Computed values

Q: What does DFT (r2SCAN) give for a (100)-oriented Y₅Pb₄ surface [Cmce, No. 64]?
A: The electron work function is 4.5 eV.

Q: What does r²SCAN, with a whole hole give for Ti₂GeN [P6₃/mmc, No. 194] (element: N, hole: whole)?
A: The N K-edge E0 (first inflection, FCH) is 397.8 eV, the N K-edge first-peak energy with a full core hole is 400.8 eV, the full-core-hole (FCH) N 1s photoabsorption cross section at the lowest-energy peak is 1.928 Mb and the energy of the strongest N K-edge peak (full core hole) is 400.8 eV.

Task: estimate the r²SCAN+rVV10 result for InSbSe [Pm, No. 6].
Answer: atomic volume 33 Å³/atom

Task: estimate the hybrid DFT (HSE06) result for Be₁₅Ge₁₆SbP₃₂ [P4̄, No. 81].
Answer: ρ 3.52 g/cm3 and ΔE vs. competing phases 59 meV per atom

Task: estimate the DFT (r2SCAN) result for strontium lanthanum gallate [P2₁2₁2₁, No. 19].
Answer: calculated Eg 4.5 eV

Q: What does r²SCAN+rVV10 give for Ba₂Y₃S₆ [C2/m, No. 12]?
A: The elongation of the equilibrium crystal shape is 1, the flatness of the equilibrium crystal shape is 1.042, the relative area of the most exposed facet family in the Wulff construction is 59 %, the weighted surface energy γ̄ (Wulff shape) is 0.63 J m-2 and the formation energy of a 5 nm nanoparticle is -2.273 eV per atom.

Q: What does DFT (r2SCAN) give for LaAl2Si2 [P-3m1]?
A: The magnetic moment per atom is 0.0 Bohr magnetons per atom.

Task: estimate the DFT (r2SCAN) result for a (001)-oriented NbB₃ surface [C2/c, No. 15].
Answer: electron work function 6.3 eV

Task: estimate the DFT (LDA) result for the (031) surface of Cu2GeTe3 [Imm2].
Answer: E_surf 0.5 J m-2

Task: estimate the DFT (r2SCAN) result for the (110) surface of Ta5Nb2 [I4/mmm].
Answer: electron work function 4.8 eV

Task: estimate the DFT (r2SCAN) result for the (01-11) surface of Cu2Au [P-3m1].
Answer: electron work function 5.0 eV

Q: What does r²SCAN+rVV10 give for Ce₂Sn₅ [Cmmm, No. 65]?
A: The ρ is 7.75 g/cm3, the ΔE vs. competing phases is -3 meV per atom, the energy of cohesion is 4.36 eV per atom and the D(EF) is 0.62 per eV per atom.

Q: What does DFT (r2SCAN) give for a (213̄1)-oriented Pd₃S₈ surface [R3̄, No. 148]?
A: The E_surf is 0.4 J m-2.

Task: estimate the DFT (r2SCAN) result for HeCo₁₂Al₃₈ [Cm, No. 8] (without spin polarization).
Answer: ρ 4.03 g/cm3, energy of cohesion 4.10 eV per atom and D(EF) 0.29 per eV per atom

Task: estimate the RPBE result for the (100) surface of LaRh3Sb2 [C2/m] (slab: large).
Answer: DFT-RPBE adsorption energy E_ads of N 0.29 eV, DFT-RPBE adsorption energy E_ads of O -0.86 eV and difference in energy of adsorption (N minus O) at the GGA-RPBE level 1.156 eV

Task: estimate the DFT (r2SCAN) result for Ca₃SnTe₄ [R3̄m, No. 166] (elements: metals).
Answer: lowest energy change on exchanging the positions of two dissimilar atoms -0.12 eV

Task: estimate the RPBE result for a (110)-oriented Fe₅Co₄ surface [I4/mmm, No. 139].
Answer: DFT-RPBE adsorption energy E_ads of H -0.46 eV, ΔE_ads(CH₃) at the RPBE level 0.65 eV and RPBE adsorption energy of H relative to that of CH₃ -1.11 eV

Q: What does DFT (r2SCAN) give for MnCo₂Ga₄ [R3̄m, No. 166]?
A: The compression modulus is 143 GPa.

Task: estimate the DFT (r2SCAN) result for the (10-10) surface of LaNi4Cu [P-6m2].
Answer: adsorption energy E_ads of H at the r2SCAN level -1.00 eV, energy of adsorption of CH₃ (r²SCAN meta-GGA) -0.21 eV and E_ads(H) − E_ads(CH₃) (r²SCAN) -0.79 eV

Q: What does r²SCAN, without spin-orbit coupling, over all directions give for BaAg₂SnS₄ [I222, No. 23]?
A: The electron band mass is 0.31 m0.

Q: What does DFT (r2SCAN) give for Eu₂Co₂I [P6₃/mmc, No. 194]?
A: The ρ is 7.15 g/cm3, the ΔE vs. competing phases is -17 meV per atom, the energy of cohesion is 3.60 eV per atom and the D(EF) is 0.63 per eV per atom.

Task: estimate the HSE06+D3 result for vacancy-ordered double perovskite (NH₄)₂TeBr₆.
Answer: calculated Eg 2.3 eV

Task: estimate the hybrid DFT (HSE06) result for Bi₁₂SnO₂₀ [I23, No. 197].
Answer: calculated smallest valence-to-conduction band separation at the same k-point 3.97 eV

Task: estimate the DFT (r2SCAN) result for a (110)-oriented Sc₄RhIn₃ surface [Im3̄m, No. 229].
Answer: E_surf 1.1 J m-2